Calculations on polar orthorhombic (Pca21) ZrO2 with Ce on 6.25% of the cation sites ((111) film at -3% biaxial strain, one quasi-random Zr30Ce2O64 cell, uniform polarization reversal through the tetragonal structure) with HSE06 on r2SCAN+rVV10 geometries (remark: not checked against measurements) yield a switching barrier of 20.3 meV per formula unit.
Calculations on an isolated W adatom at the A-type step (square microfacet) of Ru(0001) with RPBE (remark: the same calculation in r2SCAN+rVV10 missed its lab check on barriers; the adatom is metastable, as it's lower once it enters or rearranges the surface) yield a hopping barrier on the upper terrace of 0.589 eV, a hopping barrier along the step's foot of 1.131 eV, a barrier for descending the step by a hop, from its upper edge of 1.234 eV, a Ehrlich-Schwoebel barrier by a hop (descent saddle less terrace saddle) of 0.876 eV, a barrier for descending the step by exchange, from its upper edge of 0.371 eV and a Ehrlich-Schwoebel barrier by exchange (descent saddle less terrace saddle) of 0.014 eV.
Calculations on an O vacancy occupied by a single H atom in amorphous In-Ga-Zn-O (In:Ga:Zn = 1:2:1) (mean over 3 sites with 1 In + 2 Ga + 1 Zn around the site) with HSE06 hybrid DFT (remark: a learned potential made the glass; not checked against measurements; in r2SCAN it would probably ionise first at some sites) yield a lowest single-hop barrier (charge +1, from H on metal to a hydroxyl) of 1.34 eV.
Calculations on an In atom (with a share of the trapped electrons; neighbours O at 2.04, 2.13 and 2.22 Å; nearest metal In at 2.78 Å; 2.87 Å from the defect) at interstitial H (charge -1; as a hydroxyl; nearest metals Zn at 2.3 Å, Zn at 2.6 Å, In at 2.9 Å, In at 3.0 Å and In at 3.3 Å) in amorphous InGaZnO4 of low density (5.24 g/cm³) with r2SCAN meta-GGA (remark: such values missed their lab check, which had only other elements; a learned potential made the glass; metals trap two of the electrons, and in HSE06 such forms are almost never as stable as charge +1) yield a quadrupole coupling C_Q of ¹¹⁵In of -373 MHz and a field-gradient asymmetry η of 0.85.
Calculations on an F atom (in F5W; bonded to W; one of 5 alike) of reacted WF6 (split into CH3F5W (with CH3 from the slab, with no bond to the surface) and F (on Si)) on α-cristobalite SiO2(101) with 4.9 Si-CH3 per nm² (coverage 0.61 per nm²) with HSE06 ΔSCF on r2SCAN+rVV10 geometries (remark: its lab check passed, but had no case like this; other products may be lower) yield a core-level F 1s binding energy (from the vacuum level of the adsorbate-free surface, calibrated to one measured line) of 691.30 eV.
Calculations on the reaction Rh(acac)(cod)* → Rh(cyclo[CH2CH2CHCHCH2CHCHCH])(acac)* + H* on Rh(111) precovered with 5.1 H per nm² (1.57 nm² cell, acac: acetylacetonate, cod: 1,5-cyclooctadiene) with r2SCAN+rVV10//rev-vdW-DF2 (remark: the same calculation in rev-vdW-DF2 missed its lab check on clean surfaces' barriers; any barrier to entering the layer is left out; the slab's lower magnetic state isn't used) yield an energy of the transition state relative to the gas-phase reactant of -2.44 eV.
With PBEsol ΔSCF on r2SCAN geometries, we obtain for Si on C's site in 4H-SiC (space group P63mc) (4H polytype, charge 0, on the C site with 4 Si at 1.89 Å, atom: Si with 4 Si at 2.15 Å, part of the defect) (remark: such values missed their lab check; the frozen core may make Si's shifts 10 to 20% too large) a core-level Si 2p binding-energy shift (relative to the mean over Si's sites in the perfect crystal) of -2.84 eV.
Calculations on Se-site H in As$_{2}$Se$_{3}$ (arsenic(III) selenide) (space group C2/m, #12) (on the 4i site with 3 As neighbours at a mean 2.64 Å, with the pure elements as reservoirs) with rev-vdW-DF2 with HSE06 band edges (remark: not checked against measurements) yield a formation energy with Fermi level in mid gap of 0.93 eV and a most stable charge with Fermi level in mid gap of 1 e.
Calculations on an adlayer of iPr-dad on Ni-terminated δ-Ni2Si(100) (axes b < a < c) (1.57 nm² cell, iPr-dad: 1,4-diisopropyl-1,4-diazabutadiene) with optB88-vdW//rev-vdW-DF2 (remark: not checked against measurements; the surface itself rearranges) yield a mean adsorption energy per adsorbate (negative if bound) (1.9 per nm²) of -2.25 eV.
With rev-vdW-DF2, we obtain for acetylacetone (enol) adsorbed on TiN(111), with a full layer of O in the places of the next N (coverage 1.08 per nm², reacted: split into C5H7O2 (on Ti) and H (on O), 1 O-H bond opened) (remark: not checked against measurements; an idealized termination; other products may be lower) a reactive adsorption energy from the gas (negative if exothermic) of -1.35 eV.
With RPBE, we obtain for Ag impurity at the Σ7 (321)[$\bar{1}$11] symmetric tilt grain boundary of face-centered cubic Cu (one solute atom per 0.96 nm²) (remark: the same calculation in r2SCAN missed its lab check) a segregation energy from a substitutional site in bulk Cu (negative if bound) (most stable site) of -0.47 eV.
With RPBE on rescaled rev-vdW-DF2 geometries, we obtain for F in place of one Mo atom 4.1 Å below the Si-terminated Mo3Si(110) surface (remark: the same calculation in rev-vdW-DF2 missed its lab check on pure metals) a substitution energy (F taken from gaseous HF minus ½ H2, Mo returned to solid Mo) of 3.73 eV.